Relaxed structures from a DFT study of interstitial C near the interface of SiO2 on the polar faces of 4H-SiC (model 3)

They can include metastable forms and reference structures, such as a clean host or a free molecule. Learned potentials proposed many of the starting structures, and made any amorphous part.

A periodic cell (C92H8O62Si119, charge +1, net moment 1 μB), relaxed in r2SCAN:
281
Lattice="11.0972 0 0 -0.4268 11.089 0 -0.2774 0.1456 26.3739" pbc="T T T"
C 8.034 0.79 0.645
C 4.129 4.497 0.576
C 3.277 7.486 0.564
C 5.512 9.647 0.646
C 0.04 0.054 0.721
C 5.035 1.526 0.664
C 1.961 2.187 0.715
C 10.128 3.011 0.699
C 7.138 3.762 0.651
C 1.155 5.222 0.71
C 6.316 6.707 0.728
C 9.299 5.963 0.764
C 0.332 8.174 0.757
C 8.508 8.985 0.79
C 2.418 10.414 0.812
Si 9.772 1.263 1.245
Si 3.72 2.751 1.193
Si 2.868 5.738 1.226
Si 4.193 10.887 1.244
Si 6.741 2.027 1.28
Si 0.724 3.498 1.296
Si 8.849 4.24 1.294
Si 5.854 4.979 1.27
Si -0.105 6.455 1.33
Si 8.033 7.202 1.305
Si 5.017 7.942 1.262
Si 2.029 8.66 1.335
Si 7.175 10.188 1.337
Si 10.227 9.447 1.369
Si 1.627 0.55 1.585
C 3.727 2.755 3.129
C 2.885 5.725 3.142
C 9.729 1.277 3.179
C 6.728 2.021 3.177
C 0.742 3.497 3.194
C 8.856 4.235 3.195
C 5.864 4.976 3.164
C -0.099 6.457 3.219
C 8.022 7.213 3.197
C 5.016 7.941 3.162
C 2.037 8.669 3.226
C 10.17 9.425 3.25
C 7.166 10.168 3.212
C 4.172 10.892 3.166
C 1.615 0.551 3.377
Si 6.302 0.299 3.822
Si 8.439 2.509 3.815
Si 5.438 3.254 3.79
Si 2.456 3.985 3.775
Si 10.566 4.735 3.832
Si 7.578 5.474 3.81
Si 4.59 6.211 3.78
Si 1.607 6.942 3.82
Si 9.728 7.695 3.848
Si 6.737 8.435 3.8
Si 3.746 9.173 3.808
Si 8.878 10.654 3.846
Si 3.346 1.047 3.854
Si 0.309 1.795 3.878
Si 0.757 9.897 3.892
C 6.301 0.293 5.726
C 8.436 2.512 5.724
C 5.441 3.254 5.703
C 2.456 3.967 5.675
C 10.574 4.739 5.739
C 7.579 5.475 5.718
C 4.594 6.211 5.679
C 1.611 6.948 5.716
C 6.75 8.434 5.691
C 3.745 9.176 5.707
C 8.868 10.649 5.749
C 3.33 1.039 5.753
C 0.317 1.788 5.769
C 9.725 7.692 5.752
C 0.738 9.921 5.762
Si 6.723 2.022 6.337
Si 3.742 2.766 6.348
Si 8.864 4.242 6.344
Si 5.867 4.981 6.327
Si 2.883 5.678 6.261
Si 8.014 7.198 6.349
Si 5.053 7.944 6.268
Si 2.016 8.698 6.295
Si 1.607 0.556 6.383
Si 9.711 1.284 6.37
Si 0.756 3.51 6.366
Si -0.09 6.463 6.369
Si 10.139 9.416 6.391
Si 7.159 10.15 6.351
Si 4.173 10.891 6.362
C 2.878 5.657 8.134
C 6.717 2.018 8.23
C 3.731 2.766 8.248
C 8.871 4.249 8.237
C 5.859 4.985 8.234
C 8.014 7.201 8.248
C 5.061 7.944 8.151
C 2 8.723 8.169
C 1.603 0.55 8.293
C 9.714 1.278 8.255
C 0.763 3.513 8.271
C -0.079 6.475 8.281
C 10.148 9.416 8.297
C 7.154 10.136 8.253
C 4.161 10.884 8.262
Si 3.314 7.437 8.44
Si 7.154 3.752 8.836
Si 10.985 0.055 8.927
Si 8.005 0.78 8.859
Si 5.001 1.531 8.871
Si 2.036 2.278 8.917
Si 10.145 3.003 8.873
Si 4.148 4.486 8.874
Si 1.195 5.241 8.905
Si 9.302 5.979 8.882
Si 6.303 6.712 8.856
Si 0.344 8.196 8.932
Si 8.444 8.913 8.916
Si 5.441 9.648 8.872
Si 2.454 10.396 8.9
C 2.968 7.33 10.124
C 7.991 0.767 10.738
C 7.147 3.758 10.708
C 10.972 0.063 10.846
C 4.983 1.525 10.766
C 2.036 2.277 10.838
C 10.138 2.992 10.759
C 4.119 4.5 10.806
C 1.177 5.231 10.841
C 9.314 5.985 10.777
C 6.296 6.72 10.761
C 8.445 8.904 10.842
C 5.426 9.631 10.783
C 2.443 10.376 10.831
C 0.332 8.215 10.89
Si 6.713 2.02 11.295
Si 8.871 4.247 11.324
Si 5.86 4.984 11.332
Si 9.656 1.292 11.433
Si 0.723 3.496 11.436
C 3.319 7.424 11.372
Si 7.152 10.14 11.406
Si 4.16 10.882 11.417
Si 1.589 0.555 11.458
Si 3.749 2.763 11.489
Si -0.092 6.477 11.488
Si 8.024 7.161 11.459
Si 5.13 7.948 11.547
Si 10.127 9.446 11.535
Si 2.818 5.567 11.667
Si 1.937 8.778 11.672
C 6.71 2.001 13.106
C 8.904 4.259 13.149
C 5.849 4.99 13.15
C 1.593 0.584 13.346
C 0.707 3.516 13.324
C 7.138 10.117 13.286
C 4.185 10.88 13.306
C 9.606 1.306 13.356
C -0.06 6.491 13.406
C 8.03 7.114 13.396
C 5.077 7.896 13.396
C 3.783 2.772 13.485
C 10.141 9.468 13.506
C 2.862 5.64 13.583
C 2.061 8.748 13.564
Si 6.32 0.341 13.798
Si 0.226 1.794 13.866
Si 8.28 2.657 13.874
Si 5.645 3.297 13.918
Si 10.511 4.762 13.915
Si 7.537 5.264 13.91
Si 6.779 8.37 13.939
Si 3.347 1.015 13.954
Si 4.657 6.137 13.951
Si 9.717 7.687 14.047
Si 8.769 10.68 14.024
Si 2.374 3.877 14.133
Si 1.629 6.989 14.125
Si 3.872 9.179 14.056
Si 0.768 10.018 14.149
C 7.165 3.726 15.129
O 6.432 0.563 15.412
O 0.066 1.836 15.477
O 10.227 4.851 15.543
O 4.922 5.948 15.546
H 9.711 7.655 15.528
O 3.383 0.826 15.575
O 6.768 8.296 15.563
O 2.013 3.593 15.746
O 4.254 9.161 15.676
O 8.45 10.719 15.655
O 1.72 7.184 15.753
O 0.945 10.267 15.784
H 7.173 3.718 16.214
Si 7.106 11.145 16.487
Si 0.952 2.614 16.577
Si 5.587 8.772 16.575
Si 2.365 0.167 16.652
Si 10.5 4.874 17.141
Si 4.751 6.065 17.143
Si 1.862 6.724 17.303
O 6.313 10 17.34
O 1.661 1.433 17.4
O 7.896 1.265 17.471
O -0.096 3.383 17.535
O 3.21 5.886 17.522
O 0.638 5.77 17.584
O 5.247 7.553 17.575
O 2.712 10.52 17.842
O 5.548 4.876 17.856
O 9.312 5.535 18.018
O 1.812 7.835 18.467
Si 7.61 1.684 18.988
O 7.061 3.199 19.079
Si 5.735 4.103 19.264
O 10.486 7.657 19.444
Si 9.607 6.276 19.461
Si 2.578 10.524 19.459
O 4.473 3.161 19.638
O 6.538 0.686 19.699
O 9.014 1.601 19.786
Si 0.887 8.221 19.756
O 3.834 9.609 19.931
O 1.149 9.829 19.865
O 8.154 6.664 20.025
O 3.07 0.931 20.085
O 10.407 5.163 20.345
O 5.957 5.214 20.412
O 5.873 7.87 20.53
Si 3.855 2.174 20.779
Si 6.76 6.555 20.824
Si 4.772 8.933 21.061
O 1.325 7.619 21.202
Si 6.289 0.598 21.314
Si 9.066 1.688 21.394
O 5.04 1.546 21.69
O 2.925 3.045 21.762
O 9.41 3.189 21.84
Si 10.355 4.493 21.816
O 5.579 10.159 21.768
O 10.148 0.659 21.994
O 7.621 1.221 21.991
O 2.79 5.697 22.087
O 3.798 8.129 22.058
Si 2.456 7.269 22.307
O 0.693 4.137 22.437
O 7.111 6.413 22.4
Si 2.294 4.251 22.62
O 9.655 5.58 22.764
O 8.739 9.633 23.232
Si 8.274 6.006 23.436
Si 9.51 11.048 23.426
O 2.005 7.587 23.868
O -0.119 10.996 24.095
O 2.709 4.192 24.203
O 8.684 7.282 24.322
O 9.046 0.83 24.449
Si 8.061 8.741 24.401
O 7.798 4.905 24.49
O 6.454 8.612 24.498
O 7.147 2.427 24.639
O 5.294 4.143 24.581
O 5.97 11.102 24.639
O 4.09 6.413 24.736
O 3.96 9.116 24.666
Si 3.174 7.733 25.033
Si 3.929 4.829 25.081
Si 7.603 0.99 25.162
Si 6.77 3.876 25.17
Si 5.39 9.675 25.161
Si 0.827 0.39 25.534
O 1.362 1.967 25.671
O 8.534 9.456 25.767
O 1.753 10.551 25.762
H 4.772 1.654 25.939
H 9.875 3.179 25.974
H 0.823 5.362 25.984
H 9.057 6.116 26.05
H 6.057 6.85 26.006
H 0.052 8.329 26.033

A periodic cell (C92H8O62Si119, charge +1, net moment 1 μB), relaxed in r2SCAN:
281
Lattice="11.0972 0 0 -0.4268 11.089 0 -0.2774 0.1456 26.3739" pbc="T T T"
C 8.034 0.79 0.645
C 4.129 4.497 0.576
C 3.277 7.486 0.564
C 5.512 9.647 0.646
C 0.04 0.054 0.721
C 5.035 1.527 0.664
C 1.961 2.187 0.715
C 10.128 3.011 0.699
C 7.138 3.762 0.651
C 1.155 5.222 0.71
C 6.316 6.707 0.728
C 9.299 5.963 0.764
C 0.332 8.174 0.757
C 8.508 8.985 0.79
C 2.418 10.414 0.812
Si 9.773 1.263 1.245
Si 3.721 2.751 1.194
Si 2.868 5.738 1.226
Si 4.193 10.887 1.245
Si 6.741 2.027 1.28
Si 0.724 3.498 1.296
Si 8.849 4.24 1.294
Si 5.854 4.979 1.27
Si -0.105 6.456 1.33
Si 8.033 7.202 1.305
Si 5.017 7.942 1.262
Si 2.029 8.66 1.335
Si 7.175 10.188 1.337
Si 10.227 9.447 1.369
Si 1.627 0.55 1.585
C 3.727 2.756 3.129
C 2.885 5.725 3.143
C 9.729 1.277 3.179
C 6.728 2.021 3.178
C 0.742 3.497 3.194
C 8.856 4.235 3.195
C 5.864 4.976 3.164
C -0.099 6.458 3.219
C 8.022 7.213 3.197
C 5.016 7.941 3.162
C 2.037 8.669 3.226
C 7.167 10.168 3.212
C 4.172 10.892 3.166
C 10.17 9.425 3.25
C 1.615 0.551 3.378
Si 6.302 0.299 3.822
Si 8.439 2.509 3.815
Si 5.438 3.254 3.79
Si 2.456 3.986 3.775
Si 10.566 4.736 3.832
Si 7.578 5.474 3.81
Si 4.59 6.211 3.78
Si 1.607 6.942 3.82
Si 9.728 7.695 3.848
Si 6.738 8.435 3.8
Si 3.747 9.173 3.808
Si 8.878 10.654 3.846
Si 3.346 1.047 3.854
Si 0.309 1.795 3.878
Si 0.757 9.897 3.892
C 6.301 0.293 5.726
C 8.436 2.512 5.724
C 5.441 3.254 5.703
C 2.456 3.967 5.675
C 10.574 4.739 5.739
C 7.579 5.475 5.718
C 4.594 6.211 5.679
C 1.611 6.948 5.716
C 6.75 8.434 5.692
C 3.745 9.176 5.707
C 8.868 10.649 5.749
C 3.33 1.039 5.753
C 0.317 1.788 5.769
C 9.725 7.693 5.753
C 0.738 9.921 5.762
Si 6.723 2.022 6.337
Si 3.742 2.766 6.348
Si 8.864 4.242 6.344
Si 5.867 4.981 6.327
Si 2.883 5.678 6.261
Si 8.014 7.198 6.349
Si 5.053 7.944 6.268
Si 2.016 8.698 6.295
Si 1.607 0.556 6.383
Si 9.711 1.284 6.37
Si 0.756 3.51 6.366
Si -0.09 6.463 6.369
Si 10.139 9.416 6.391
Si 7.159 10.15 6.351
Si 4.173 10.891 6.362
C 2.878 5.657 8.134
C 6.717 2.018 8.23
C 3.731 2.766 8.248
C 8.871 4.249 8.237
C 5.859 4.985 8.234
C 8.014 7.201 8.248
C 5.061 7.944 8.151
C 2 8.723 8.169
C 1.603 0.551 8.293
C 9.714 1.279 8.255
C 0.763 3.513 8.271
C -0.079 6.475 8.281
C 10.148 9.416 8.297
C 7.154 10.136 8.253
C 4.161 10.884 8.262
Si 3.314 7.437 8.44
Si 7.154 3.752 8.837
Si 10.985 0.055 8.927
Si 8.005 0.78 8.859
Si 5.001 1.531 8.871
Si 2.036 2.278 8.917
Si 10.145 3.003 8.873
Si 4.148 4.486 8.874
Si 1.195 5.241 8.905
Si 9.302 5.979 8.882
Si 6.304 6.712 8.856
Si 0.344 8.197 8.932
Si 8.444 8.914 8.916
Si 5.441 9.648 8.872
Si 2.455 10.396 8.9
C 2.968 7.33 10.124
C 7.991 0.767 10.738
C 7.147 3.758 10.708
C 10.973 0.063 10.846
C 4.983 1.525 10.766
C 2.036 2.277 10.838
C 10.138 2.992 10.76
C 4.119 4.5 10.806
C 1.177 5.231 10.841
C 9.314 5.985 10.777
C 6.296 6.72 10.761
C 8.446 8.904 10.842
C 5.427 9.631 10.783
C 2.444 10.376 10.831
C 0.332 8.215 10.89
Si 6.713 2.02 11.295
Si 8.871 4.247 11.324
Si 5.86 4.984 11.332
Si 9.656 1.292 11.433
Si 0.723 3.496 11.436
C 3.319 7.423 11.373
Si 7.152 10.14 11.406
Si 4.16 10.882 11.417
Si 1.589 0.555 11.458
Si 3.749 2.763 11.489
Si -0.092 6.477 11.488
Si 8.024 7.161 11.459
Si 5.13 7.948 11.547
Si 10.127 9.446 11.535
Si 2.818 5.567 11.667
Si 1.937 8.778 11.672
C 6.71 2.001 13.106
C 8.904 4.259 13.149
C 5.849 4.99 13.15
C 1.594 0.584 13.346
C 0.707 3.516 13.324
C 7.138 10.117 13.286
C 4.185 10.88 13.306
C 9.606 1.306 13.356
C -0.06 6.491 13.406
C 8.03 7.114 13.396
C 5.077 7.896 13.396
C 3.783 2.772 13.485
C 10.141 9.468 13.506
C 2.863 5.64 13.583
C 2.061 8.748 13.564
Si 6.32 0.341 13.798
Si 0.226 1.794 13.866
Si 8.28 2.657 13.874
Si 5.645 3.297 13.918
Si 10.511 4.762 13.915
Si 7.537 5.264 13.91
Si 6.779 8.37 13.939
Si 3.347 1.015 13.955
Si 4.657 6.137 13.951
Si 9.717 7.687 14.047
Si 8.769 10.68 14.025
Si 2.374 3.877 14.133
Si 1.629 6.989 14.125
Si 3.872 9.179 14.056
Si 0.768 10.018 14.149
C 7.165 3.726 15.129
O 6.432 0.563 15.412
O 0.066 1.835 15.476
O 10.228 4.851 15.543
O 4.922 5.948 15.546
H 9.711 7.655 15.528
O 3.383 0.826 15.575
O 6.768 8.296 15.563
O 2.014 3.593 15.746
O 4.255 9.161 15.676
O 8.45 10.719 15.655
O 1.72 7.184 15.753
O 0.946 10.267 15.784
H 7.174 3.718 16.215
Si 7.106 11.145 16.487
Si 0.952 2.614 16.578
Si 5.587 8.772 16.575
Si 2.366 0.167 16.653
Si 10.501 4.873 17.141
Si 4.751 6.065 17.144
Si 1.862 6.724 17.304
O 6.313 10 17.34
O 1.661 1.432 17.4
O 7.895 1.265 17.471
O -0.096 3.383 17.535
O 3.21 5.886 17.522
O 0.639 5.77 17.585
O 5.247 7.553 17.575
O 2.712 10.52 17.842
O 5.548 4.876 17.857
O 9.312 5.535 18.017
O 1.812 7.835 18.467
Si 7.61 1.685 18.988
O 7.061 3.2 19.079
Si 5.735 4.103 19.265
O 10.486 7.657 19.444
Si 9.607 6.277 19.461
Si 2.578 10.524 19.46
O 4.473 3.161 19.639
O 6.538 0.686 19.699
O 9.014 1.601 19.786
Si 0.887 8.221 19.756
O 3.834 9.609 19.931
O 1.149 9.829 19.866
O 8.154 6.664 20.024
O 3.07 0.932 20.085
O 10.406 5.163 20.345
O 5.957 5.214 20.413
O 5.873 7.871 20.529
Si 3.855 2.174 20.779
Si 6.76 6.556 20.824
Si 4.773 8.933 21.061
O 1.326 7.619 21.202
Si 6.289 0.598 21.314
Si 9.066 1.688 21.394
O 5.04 1.546 21.691
O 2.925 3.044 21.762
O 9.41 3.189 21.84
Si 10.355 4.493 21.816
O 5.58 10.159 21.769
O 10.148 0.658 21.994
O 7.621 1.221 21.991
O 2.791 5.697 22.087
O 3.798 8.129 22.058
Si 2.456 7.269 22.307
O 0.693 4.137 22.436
O 7.112 6.414 22.4
Si 2.294 4.252 22.621
O 9.655 5.58 22.765
O 8.739 9.633 23.232
Si 8.274 6.006 23.436
Si 9.51 11.048 23.426
O 2.005 7.587 23.868
O -0.119 10.996 24.095
O 2.708 4.192 24.203
O 8.685 7.282 24.323
O 9.046 0.83 24.449
Si 8.061 8.742 24.401
O 7.796 4.905 24.49
O 6.454 8.612 24.498
O 7.148 2.428 24.639
O 5.293 4.141 24.581
O 5.97 11.102 24.639
O 4.09 6.412 24.737
O 3.961 9.116 24.666
Si 3.174 7.733 25.033
Si 3.929 4.828 25.082
Si 7.603 0.99 25.162
Si 6.77 3.876 25.17
Si 5.391 9.675 25.161
Si 0.827 0.39 25.534
O 1.362 1.967 25.671
O 8.534 9.456 25.767
O 1.753 10.551 25.763
H 4.772 1.654 25.939
H 9.875 3.179 25.974
H 0.823 5.362 25.984
H 9.057 6.116 26.05
H 6.057 6.85 26.006
H 0.052 8.329 26.033

A periodic cell (C92H8O62Si119, charge +2), relaxed in r2SCAN:
281
Lattice="11.0972 0 0 -0.4268 11.089 0 -0.2774 0.1456 26.3739" pbc="T T T"
C 8.028 0.775 0.648
C 4.125 4.485 0.584
C 3.276 7.474 0.576
C 0.039 0.04 0.724
C 5.029 1.512 0.675
C 1.96 2.17 0.723
C 10.126 2.999 0.7
C 7.132 3.752 0.655
C 1.154 5.21 0.718
C 6.31 6.698 0.742
C 5.508 9.634 0.659
C 9.295 5.954 0.776
C 0.333 8.162 0.767
C 8.507 8.974 0.802
C 2.417 10.397 0.818
Si 9.767 1.248 1.236
Si 3.717 2.739 1.198
Si 2.867 5.728 1.233
Si 6.737 2.014 1.279
Si 0.724 3.484 1.295
Si 8.844 4.228 1.289
Si 5.848 4.968 1.275
Si -0.106 6.445 1.334
Si 8.026 7.193 1.315
Si 5.012 7.931 1.277
Si 2.029 8.645 1.346
Si 7.17 10.174 1.346
Si 4.19 10.871 1.254
Si 10.228 9.435 1.374
Si 1.627 0.529 1.587
C 3.723 2.745 3.139
C 9.72 1.258 3.17
C 6.723 2.008 3.181
C 0.743 3.48 3.199
C 8.848 4.222 3.193
C 5.857 4.967 3.176
C 2.883 5.716 3.156
C -0.1 6.447 3.228
C 8.012 7.204 3.212
C 5.008 7.929 3.184
C 2.038 8.652 3.242
C 7.16 10.149 3.226
C 4.167 10.874 3.182
C 10.174 9.412 3.263
C 1.617 0.523 3.382
Si 6.298 0.286 3.825
Si 0.303 1.763 3.85
Si 8.435 2.494 3.805
Si 5.435 3.243 3.791
Si 2.459 3.983 3.781
Si 10.558 4.721 3.814
Si 7.573 5.462 3.81
Si 4.584 6.203 3.798
Si 1.609 6.93 3.834
Si 9.72 7.684 3.844
Si 6.72 8.419 3.826
Si 3.741 9.156 3.837
Si 8.874 10.636 3.842
Si 3.343 1.034 3.855
Si 0.765 9.868 3.914
C 6.297 0.283 5.732
C 0.307 1.74 5.729
C 8.433 2.499 5.721
C 5.44 3.246 5.707
C 2.459 3.981 5.697
C 10.565 4.72 5.72
C 7.573 5.464 5.723
C 4.59 6.206 5.711
C 1.609 6.936 5.743
C 6.717 8.414 5.735
C 3.736 9.161 5.749
C 8.862 10.627 5.747
C 3.325 1.033 5.757
C 9.71 7.683 5.751
C 0.758 9.878 5.801
Si 9.704 1.261 6.347
Si 6.72 2.012 6.33
Si 3.741 2.762 6.341
Si 0.743 3.455 6.273
Si 8.858 4.232 6.33
Si 5.863 4.971 6.331
Si 2.895 5.706 6.31
Si -0.109 6.454 6.324
Si 1.607 0.529 6.367
Si 8.001 7.188 6.352
Si 5.012 7.926 6.353
Si 2.039 8.654 6.388
Si 10.139 9.401 6.388
Si 7.151 10.136 6.351
Si 4.169 10.884 6.365
C 0.738 3.423 8.145
C 9.706 1.257 8.238
C 6.717 2.017 8.228
C 3.731 2.77 8.246
C 8.869 4.246 8.236
C 5.856 4.983 8.239
C 2.885 5.709 8.237
C 1.6 0.529 8.279
C -0.098 6.46 8.255
C 8.015 7.195 8.256
C 5.005 7.923 8.261
C 2.033 8.66 8.304
C 10.142 9.401 8.298
C 7.151 10.131 8.253
C 4.159 10.887 8.262
Si 1.16 5.145 8.579
Si 7.998 0.774 8.848
Si 10.128 2.977 8.821
Si 7.151 3.751 8.829
Si 5.003 1.534 8.864
Si 2.039 2.251 8.864
Si 4.151 4.485 8.884
Si 9.298 5.977 8.881
Si 6.308 6.71 8.867
Si 3.306 7.432 8.911
Si 0.328 8.189 8.936
Si 8.437 8.913 8.915
Si 5.441 9.655 8.876
Si 2.458 10.394 8.906
Si 10.556 11.134 8.911
C 1.09 4.866 10.421
C 7.989 0.782 10.73
C 10.114 2.985 10.728
C 7.167 3.774 10.703
C 10.975 0.087 10.839
C 4.99 1.559 10.757
C 2.056 2.266 10.803
C 4.136 4.519 10.811
C 9.338 6.013 10.801
C 6.32 6.73 10.76
C 3.325 7.484 10.849
C 8.448 8.923 10.846
C 5.444 9.677 10.772
C 2.46 10.418 10.812
C 0.331 8.276 10.887
Si 6.718 2.04 11.29
Si 8.876 4.267 11.329
Si 5.895 5 11.33
C 1.306 5.748 11.294
Si 1.605 0.539 11.447
Si 9.638 1.283 11.434
Si 0.677 3.294 11.449
Si 5.064 7.965 11.416
Si 7.149 10.159 11.402
Si 4.173 10.917 11.4
Si 3.763 2.792 11.488
Si 8.006 7.189 11.468
Si 2.058 8.738 11.527
Si 10.117 9.493 11.542
Si 3.134 5.833 11.684
Si -0.253 6.72 11.676
C 6.716 2.029 13.099
C 8.906 4.281 13.146
C 5.859 5.017 13.149
C 1.602 0.617 13.328
C 0.716 3.563 13.284
C 5.036 7.918 13.294
C 7.138 10.147 13.277
C 4.189 10.915 13.281
C 9.61 1.334 13.356
C 8.021 7.146 13.405
C 3.791 2.804 13.461
C -0.097 6.559 13.534
C 2.082 8.759 13.452
C 10.14 9.5 13.511
C 2.917 5.726 13.574
Si 6.32 0.369 13.791
Si 3.36 1.045 13.939
Si 0.234 1.813 13.869
Si 8.279 2.68 13.879
Si 5.653 3.324 13.913
Si 10.491 4.785 13.934
Si 7.54 5.29 13.918
Si 6.739 8.402 13.888
Si 4.701 6.188 13.968
Si 3.862 9.204 13.996
Si 8.765 10.707 14.031
Si 2.406 3.931 14.083
Si 1.665 7.066 14.134
Si 9.664 7.758 14.134
Si 0.798 10.03 14.098
C 7.168 3.75 15.129
O 6.436 0.601 15.399
O 0.08 1.907 15.469
O 10.184 4.799 15.548
O 4.981 5.982 15.549
O 6.699 8.312 15.509
O 3.414 0.859 15.554
H 9.609 7.761 15.613
O 4.227 9.19 15.618
O 2.035 3.651 15.688
O 1.809 7.304 15.742
O 0.998 10.278 15.73
O 8.443 10.737 15.654
H 7.173 3.743 16.215
Si 5.542 8.803 16.543
Si 7.095 11.168 16.486
Si 2.4 0.181 16.626
Si 1.004 2.665 16.561
Si 10.505 4.894 17.141
Si 4.75 6.09 17.149
Si 1.885 6.776 17.284
O 6.288 10.017 17.308
O 1.701 1.461 17.354
O 0.602 5.883 17.449
O 7.894 1.277 17.471
O 3.199 5.874 17.469
O 0.001 3.443 17.551
O 5.192 7.6 17.558
O 2.719 10.524 17.824
O 5.554 4.92 17.876
O 9.32 5.522 18.037
O 1.85 7.826 18.496
Si 7.608 1.696 18.992
O 7.059 3.212 19.064
Si 5.739 4.12 19.275
O 10.502 7.654 19.433
Si 2.584 10.532 19.448
Si 9.613 6.281 19.478
O 4.474 3.178 19.632
O 6.535 0.695 19.693
O 9.012 1.609 19.786
Si 0.896 8.227 19.765
O 1.153 9.837 19.847
O 3.838 9.617 19.923
O 8.16 6.674 20.033
O 3.072 0.946 20.058
O 5.972 5.215 20.432
O 10.42 5.169 20.353
O 5.868 7.871 20.525
Si 3.853 2.184 20.769
Si 6.765 6.566 20.837
Si 4.771 8.937 21.059
O 1.319 7.636 21.216
Si 6.284 0.603 21.31
Si 9.064 1.688 21.397
O 5.033 1.55 21.68
O 2.921 3.053 21.751
O 9.413 3.188 21.84
Si 10.357 4.492 21.824
O 5.579 10.163 21.763
O 10.139 0.65 21.995
O 7.615 1.228 21.988
O 2.785 5.702 22.088
O 3.793 8.137 22.056
Si 2.454 7.275 22.315
O 0.692 4.137 22.447
O 7.115 6.435 22.413
Si 2.293 4.254 22.62
O 9.649 5.58 22.765
O 8.739 9.62 23.242
Si 8.273 6.005 23.445
Si 9.507 11.038 23.428
O 2.006 7.584 23.878
O -0.12 10.988 24.095
O 2.707 4.187 24.203
O 8.689 7.272 24.345
Si 8.064 8.731 24.414
O 9.042 0.817 24.454
O 7.791 4.897 24.491
O 6.457 8.601 24.516
O 7.146 2.417 24.646
O 5.288 4.129 24.586
O 5.963 11.091 24.646
O 4.09 6.404 24.748
O 3.96 9.106 24.677
Si 3.173 7.725 25.042
Si 3.925 4.819 25.085
Si 7.598 0.977 25.163
Si 6.766 3.867 25.17
Si 5.39 9.663 25.17
Si 0.829 0.373 25.534
O 1.368 1.948 25.68
O 8.536 9.447 25.781
O 1.751 10.528 25.769
H 4.762 1.636 25.949
H 9.877 3.17 25.975
H 0.825 5.353 25.992
H 6.05 6.845 26.02
H 0.058 8.32 26.043
H 9.051 6.118 26.061
